Calculated properties

ScInO3 [R-3]
functional: DFT (PBEsol)
ΔH_f: -2.63 eV per atom

MgGeO3 [R32], -1.6% biaxial strain in the (11-20) plane
functional: DFT (PBE)
average electron effective mass: 0.30 mₑ

NiCo2Al [P21/m]
functional: DFT (PBEsol)
electronic DOS in a window of about ±0.2 eV centered on the Fermi energy: 0.890 states/eV per atom
spin polarization ratio near the Fermi energy: -37.12 %
highest spin magnetic moment among all atomic sites: 1.291 μB

Si [Ia-3]
functional: r2SCAN meta-GGA
bulk modulus B_0: 93 GPa
measured: bulk modulus 117 GPa (Si-III (bc8), pressure derivative fixed at 5, compression)

Ir3Mn3La2Ge4 [P2/m], (001) biaxial strain, ε = -0.75%
functional: r2SCAN meta-GGA
net magnetization: 0.66 μ_B/atom

Zn3NCl3 [Pm-3m]
functional: PET-OMat-S (machine-learned potential)
ΔH_f: -0.40 eV per atom

Bi2CoAlO6 [Pmm2]
functional: DFT-LDA
remark: not the ground state
highest spin magnetic moment among all atomic sites: 2.859 μB

W6Ta [Fmmm]
functional: DFT (PBE)
average volume per atom: 16.4 Å³ per atom

Li2SrGa2 [I4/mmm], +3% biaxial strain in the (001) plane, other dimensions held
functional: DFT (PBEsol)
electronic DOS in a window of about ±0.2 eV centered on the Fermi energy: 0.320 states/eV per atom
strain energy per atom: 7.718 meV per atom
average of the two in-plane principal stresses (tension taken as positive): 1.919 GPa

CuMn2BiSe4 [Cm], +2% uniaxial strain along [010]
functional: DFT (PBEsol)
average volume per atom: 24.0 Å³ per atom

BiCu3P2Cl2 [Fmm2]
functional: DFT (PBE)
remark: doubtful
direction-averaged hole mass m_h (harmonic mean): 0.864 mₑ

Mn2CaP2 [P-3m1], FM state
functional: DFT (PBEsol)
ΔH_f: -0.72 eV per atom

Ta2Si3C5 [I-4m2]
functional: DFT (PBEsol)
unit cell dimension a: 3.186 angstrom
c-axis length: 23.36 angstrom
crystal density: 7.089 g/cm3
mean NN distance: 1.944 angstrom
shortest bond length from Ta to its first coordination sphere: 2.062 angstrom
longest center-to-vertex distance in the Ta coordination polyhedron: 2.075 angstrom

Ti2PbSrO6 [P4/mmm], (001) biaxial strain, ε = -3%
functional: DFT (PBEsol)
direction-averaged hole mass m_h (harmonic mean): 0.686 mₑ
strain energy per atom: 28.36 meV per atom
average of the two in-plane principal stresses (tension taken as positive): -13.12 GPa

ordered In0.5Ga0.5As0.5Sb0.5 [R3m], uniaxially strained by +0.75% along [11-20]
functional: DFT (PBEsol)
average volume per atom: 28.5 Å³ per atom

titanium orthosilicate [Cmmm]
functional: rigid-ion Morse (force field)
lowest zone-center optical phonon frequency (negative if imaginary): 38.43 cm⁻¹

FeRuAl2O6 [C2/m]
functional: DFT (PBEsol)
remark: doubtful
average volume per atom: 11.3 Å³ per atom

ordered Mg0.25Cd0.25Zn0.5O [Pm]
functional: DFT (PBE)
average electron effective mass: 0.16 mₑ

In3GaAs4 [P-43m], -0.8% uniaxial strain along [111]
functional: DFT (PBE)
strain energy per atom: 0.417 meV per atom
uniaxial stress (+ tensile, − compressive): -0.603 GPa

In2GaAlO6 [P-6m2]
functional: MACE-MPA-0 (machine-learned potential)
ΔH_f: -2.15 eV per atom

PaYO4 [I41/amd], under biaxial strain of +4.5% in the (001) plane, other dimensions fixed
functional: r2SCAN meta-GGA
static k value: 35.9

ordered Ta0.5Nb0.5C [P4/mmm]
functional: optB88-vdW
electronic DOS in a window of about ±0.2 eV centered on the Fermi energy: 0.345 states/eV per atom
mean Fermi speed: 8.394 10⁵ m/s
Voigt–Reuss–Hill shear modulus: 200.4 GPa
polycrystalline Young's modulus (Hill): 495.0 GPa
C11: 562.0 GPa
C12: 226.6 GPa

Ga4AlPAs4 [Cm]
functional: PET-OMat-S+D3(BJ) (machine-learned potential)
bulk modulus B_0: 70 GPa

theta-dinickel silicide
functional: r2SCAN meta-GGA
electronic DOS in a window of about ±0.2 eV centered on the Fermi energy: 0.550 states/eV per atom

MgCuP [P-62m]
functional: DFT (PBE)
bulk modulus B_0: 94 GPa

Sn4As3 [R-3m], uniaxially strained by +2.4% along [1-100]
functional: DFT (PBEsol)
computed band gap: 0.00 eV
measured: unstrained Sn4As3 (laitakarite type, R-3m): band gap 0 eV (a metal, no gap)

TaTiSi4 [P21/m], (001) biaxial strain, ε = -1%
functional: DFT-LDA
longest center-to-vertex distance in the Ta coordination polyhedron: 2.812 angstrom
out-of-plane strain ε_⊥ for the (001) orientation: 0.771 %

ordered Hf0.25Zr0.75O2 [Amm2], (001) biaxial strain, ε = -3%
functional: PET-MAD-S 1.6+D3(BJ) (machine-learned potential)
average volume per atom: 10.6 Å³ per atom

NiFe2 [Fd-3m]
functional: MACE-MPA-0 (machine-learned potential)
relative energy vs. the Cmme polymorph: 183.2 meV per atom

CuPt-type In0.5Ga0.5As, under biaxial strain of +1% in the (0001) plane, other dimensions fixed
functional: DFT (PBE)
strain energy per atom: 2.092 meV per atom
average of the two in-plane principal stresses (tension taken as positive): 1.228 GPa

NaCl-type calcium selenide, [001]–[110] shear strain: +2.25%
functional: MACE-MPA-0 (machine-learned potential)
strain energy per atom: 1.189 meV per atom
τ: 0.635 GPa

Zr2N2O [I4/mmm]
functional: MACE-MPA-0 (machine-learned potential)
Debye temperature from elastic wave velocities: 279.1 K